Computed values

With r2SCAN, we obtain for fluorine at the oxygen position in ZrO<sub>2</sub> [Pca2<sub>1</sub>, orthorhombic] (4a site, nearest neighbours 3 Zr + 1 O, d<sub>avg</sub> = 2.23 Å) a unpaired electrons (charge +1) of 0.0 and a unpaired electrons (charge 0) of 1.